First-principles data

With HSE06 on r2SCAN geometries, we obtain for an In atom (neighbours O at 2.05, 2.06 and 2.08 Å; nearest metal In at 3.19 Å; 1.56 Å from the defect) with the most spin in its sphere at an O vacancy with one H 3.4 Å away (charge 0; as H on metal; the missing O was bonded to 3 In and 1 Ga; the metals nearest to the vacant site are In at 1.6 Å, Ga at 2.2 Å, In at 2.3 Å, In at 3.3 Å and Ga at 3.6 Å) in a-In-Ga-O (cation ratio In:Ga = 1:1) (remark: a learned potential made the glass; this form is never the stable one in HSE06) a s-projected atomic spin population (PAW sphere) of 0.122 electrons, an atomic p spin population (PAW sphere) of 0.093 electrons and an on-site d spin population (PAW sphere) of 0.009 electrons.
With HSE06 on r2SCAN geometries, we obtain for a Ga atom (neighbours O at 1.81, 1.83, 1.85 and 1.88 Å; nearest metal Ga at 3.15 Å; 4.76 Å from the defect) at an O vacancy holding one H (charge 0; as H on metal; the missing O was bonded to 2 Ga and 1 Zn; nearest metals Zn at 1.6 Å, Ga at 1.9 Å, Ga at 2.7 Å, Zn at 2.8 Å and Zn at 3.6 Å) in low-density amorphous InGaZnO4 (5.24 g/cm³) (remark: a learned potential made the glass; this form is never the stable one in HSE06) a s-projected atomic spin population (PAW sphere) of 0.003 electrons, an atomic p spin population (PAW sphere) of 0.003 electrons and an on-site d spin population (PAW sphere) of 0.002 electrons.
Calculations on an In atom (neighbours O at 2.16, 2.17, 2.22 and 2.23 Å; nearest metal Ga at 3.14 Å; 4.79 Å from the defect) with the most spin in its sphere at an O vacancy holding one H (charge 0; as H on metal; the missing O was bonded to 1 In and 2 Ga; nearest metals Ga at 1.9 Å, In at 2.2 Å, Ga at 2.3 Å, Ga at 3.1 Å and Ga at 3.5 Å) in a-In-Ga-O (cation ratio In:Ga = 1:5) with r2SCAN meta-GGA (remark: a learned potential made the glass; this form is never the stable one in HSE06) yield a s-projected atomic spin population (PAW sphere) of 0.121 electrons, an atomic p spin population (PAW sphere) of 0.073 electrons and an on-site d spin population (PAW sphere) of 0.007 electrons.
With HSE06 on r2SCAN geometries, we obtain for an O atom (neighbours Ga at 1.84 Å (which has 4 O), Ga at 1.88 Å (3 O), Zn at 1.97 Å (4 O); 3.0 Å from the defect) at an O vacancy holding one H (charge 0; as H on metal; the missing O was bonded to 1 Ga and 3 Zn; nearest metals Zn at 1.6 Å, Ga at 1.8 Å, Zn at 2.2 Å, Zn at 2.7 Å and Zn at 3.5 Å) in amorphous In-Ga-Zn-O (In:Ga:Zn = 1:3:6) (remark: a learned potential made the glass; this form is never the stable one in HSE06) a s-projected atomic spin population (PAW sphere) of 0.005 electrons and an atomic p spin population (PAW sphere) of 0.037 electrons.
Calculations on an O atom (neighbours Zn at 1.98 Å (which has 2 O), Zn at 2.04 Å (4 O), Zn at 2.16 Å (4 O), In at 2.22 Å (5 O), Zn at 2.28 Å (4 O); 3.1 Å from the defect) at an O vacancy holding one H (charge 0; as H on metal; the missing O was bonded to 1 In and 3 Zn; nearest metals Zn at 1.7 Å, Zn at 2.0 Å, Zn at 2.2 Å, In at 2.7 Å and Zn at 3.2 Å) in amorphous In-Zn oxide (In:Zn = 1:5) with HSE06 on r2SCAN geometries (remark: a learned potential made the glass) yield a s-projected atomic spin population (PAW sphere) of 0.007 electrons and an atomic p spin population (PAW sphere) of 0.056 electrons.
With r2SCAN meta-GGA, we obtain for an In atom (neighbours O at 2.06, 2.06, 2.14, 2.25 and 2.26 Å; nearest metal Ga at 2.89 Å; 2.01 Å from the defect) at an O vacancy with one H 3.4 Å away (charge 0; as H on metal; the missing O was bonded to 2 In and 2 Ga; the metals nearest to the vacant site are Ga at 1.9 Å, In at 2.0 Å, Zn at 2.2 Å, Ga at 2.9 Å and Zn at 3.7 Å) in amorphous In-Ga-Zn oxide (In:Ga:Zn = 3:2:1) (remark: a learned potential made the glass; this form is never the stable one in HSE06) a s-projected atomic spin population (PAW sphere) of 0.012 electrons, an atomic p spin population (PAW sphere) of 0.012 electrons and an on-site d spin population (PAW sphere) of 0.009 electrons.
Calculations on an In atom (neighbours O at 2.05, 2.07, 2.18 and 2.29 Å; nearest metal Zn at 3.18 Å; 2.23 Å from the defect) with the most spin in its sphere at an O vacancy with one H 3.4 Å away (charge 0; as H on metal; the missing O was bonded to 2 In and 2 Ga; the metals nearest to the vacant site are In at 2.2 Å, In at 2.3 Å, Zn at 2.4 Å, In at 2.7 Å and Ga at 3.2 Å) in amorphous In-Ga-Zn-O (In:Ga:Zn = 2:3:1) with HSE06 on r2SCAN geometries (remark: a learned potential made the glass; this form is never the stable one in HSE06) yield a s-projected atomic spin population (PAW sphere) of 0.094 electrons, an atomic p spin population (PAW sphere) of 0.049 electrons and an on-site d spin population (PAW sphere) of 0.003 electrons.
Calculations on an O atom (neighbours In at 2.06 Å (which has 4 O), In at 2.12 Å (5 O), In at 2.15 Å (6 O); 2.56 Å from the defect) at an O vacancy with one H 2.3 Å away (charge 0; as H on metal; the missing O was bonded to 3 In; the metals nearest to the vacant site are In at 1.9 Å, In at 2.1 Å, In at 2.2 Å, In at 2.9 Å and In at 3.3 Å) in a-In-Zn-O (cation ratio In:Zn = 5:1) with HSE06 on r2SCAN geometries (remark: a learned potential made the glass; it may ionize in a larger cell; this form is never the stable one in HSE06) yield a s-projected atomic spin population (PAW sphere) of 0.008 electrons and an atomic p spin population (PAW sphere) of 0.078 electrons.
With HSE06 on r2SCAN geometries, we obtain for a Zn atom (neighbours O at 1.95, 1.97 and 2.02 Å; nearest metal Zn at 2.59 Å; 1.95 Å from the defect) with the most spin in its sphere at an O vacancy holding one H (charge 0; as H on metal; the missing O was bonded to 1 Ga and 3 Zn; nearest metals Zn at 1.7 Å, Zn at 2.0 Å, Zn at 2.1 Å, Ga at 2.2 Å and Zn at 3.3 Å) in a-Ga-Zn-O (cation ratio Ga:Zn = 1:2) (remark: a learned potential made the glass; this form is never the stable one in HSE06) a s-projected atomic spin population (PAW sphere) of 0.072 electrons, an atomic p spin population (PAW sphere) of 0.059 electrons and an on-site d spin population (PAW sphere) of 0.002 electrons.
Calculations on a Ga atom (neighbours O at 1.77, 1.81, 1.86 and 1.90 Å; nearest metal Ga at 2.82 Å; 5.41 Å from the defect) at an O vacancy holding one H (charge 0; as H on metal; the missing O was bonded to 3 Ga; nearest metals Ga at 1.5 Å, Ga at 2.0 Å, Ga at 3.0 Å, Ga at 3.2 Å and Ga at 3.3 Å) in non-crystalline Ga2O3 with r2SCAN meta-GGA (remark: a learned potential made the glass; this form is never the stable one in HSE06) yield a s-projected atomic spin population (PAW sphere) of 0.003 electrons, an atomic p spin population (PAW sphere) of 0.002 electrons and an on-site d spin population (PAW sphere) of 0.000 electrons.
Calculations on an In atom (neighbours O at 2.06, 2.13, 2.16, 2.17 and 2.25 Å; nearest metal Zn at 3.05 Å; 5.23 Å from the defect) at an O vacancy holding one H (charge 0; as H on metal; the missing O was bonded to 2 Ga and 1 Zn; nearest metals Ga at 1.7 Å, Zn at 1.9 Å, Ga at 2.3 Å, Zn at 3.0 Å and In at 3.4 Å) in amorphous In-Ga-Zn oxide (In:Ga:Zn = 2:1:2) with LAK on r2SCAN geometries (remark: a learned potential made the glass; it may ionize in a larger cell; this form is never the stable one in HSE06) yield a s-projected atomic spin population (PAW sphere) of 0.005 electrons, an atomic p spin population (PAW sphere) of 0.000 electrons and an on-site d spin population (PAW sphere) of 0.000 electrons.
Calculations on a Ga atom (neighbours O at 1.89, 1.95, 2.04, 2.05, 2.08 and 2.22 Å; nearest metal Ga at 2.89 Å; 6.03 Å from the defect) at an O vacancy holding one H (charge 0; as H on metal; the missing O was bonded to 2 In and 2 Zn; nearest metals Zn at 1.9 Å, In at 2.3 Å, In at 2.3 Å, Zn at 2.5 Å and Zn at 3.1 Å) in amorphous In-Ga-Zn-O (In:Ga:Zn = 3:1:1) with r2SCAN meta-GGA (remark: a learned potential made the glass; it may ionize in a larger cell; this form is never the stable one in HSE06) yield a s-projected atomic spin population (PAW sphere) of 0.008 electrons, an atomic p spin population (PAW sphere) of 0.004 electrons and an on-site d spin population (PAW sphere) of 0.001 electrons.
With r2SCAN meta-GGA, we obtain for an H atom (neighbours Zn at 1.75 Å (which has 4 O); nearest O at 2.53 and 2.64 Å; H at 0.922 Å) at an O vacancy holding two H (charge +1; as H2; the missing O was bonded to 2 Ga and 2 Zn; nearest metals Ga at 2.2 Å, Ga at 2.3 Å, Zn at 2.3 Å, Zn at 2.4 Å and Zn at 3.4 Å) in a-Ga-Zn-O (cation ratio Ga:Zn = 2:1) (remark: a learned potential made the glass; this form is never the stable one in HSE06) a s-projected atomic spin population (PAW sphere) of 0.043 electrons.
Calculations on an O atom (neighbours In at 2.14 Å (which has 5 O), In at 2.23 Å (6 O), In at 2.30 Å (6 O), In at 2.33 Å (4 O); 2.84 Å from the defect) at an O vacancy with one H 3.3 Å away (charge 0; as H on metal; the missing O was bonded to 1 In and 2 Zn; the metals nearest to the vacant site are In at 2.0 Å, In at 2.0 Å, In at 2.6 Å, In at 2.7 Å and In at 3.8 Å) in amorphous In-Zn oxide (In:Zn = 2:1) with r2SCAN meta-GGA (remark: a learned potential made the glass; it may ionize in a larger cell; this form is never the stable one in HSE06) yield a s-projected atomic spin population (PAW sphere) of 0.006 electrons and an atomic p spin population (PAW sphere) of 0.046 electrons.
With HSE06 on r2SCAN geometries, we obtain for a Ga atom (neighbours O at 1.79, 1.83, 1.87 and 1.89 Å; nearest metal Ga at 3.05 Å; 4.66 Å from the defect) at an O vacancy holding one H (charge 0; as H on metal; the missing O was bonded to 3 Ga; nearest metals Ga at 1.6 Å, Ga at 1.7 Å, Ga at 2.3 Å, Ga at 3.3 Å and Ga at 3.4 Å) in a-Ga-Zn-O (cation ratio Ga:Zn = 5:1) (remark: a learned potential made the glass; this form is never the stable one in HSE06) a s-projected atomic spin population (PAW sphere) of 0.002 electrons, an atomic p spin population (PAW sphere) of 0.002 electrons and an on-site d spin population (PAW sphere) of 0.000 electrons.
Calculations on an O atom (neighbours In at 2.16 Å (which has 4 O), In at 2.31 Å (6 O), In at 2.33 Å (5 O), In at 2.59 Å (5 O), In at 2.62 Å (5 O); 2.99 Å from the defect) at an O vacancy (charge +1; the missing O was bonded to 3 In; nearest metals In at 2.2 Å, In at 2.3 Å, In at 2.8 Å, Zn at 3.6 Å and In at 3.7 Å) in amorphous In-Ga-Zn oxide (In:Ga:Zn = 10:1:1) with LAK on r2SCAN geometries (remark: a learned potential made the glass; it may ionize in a larger cell; this form is never the stable one in HSE06) yield a s-projected atomic spin population (PAW sphere) of 0.009 electrons and an atomic p spin population (PAW sphere) of 0.080 electrons.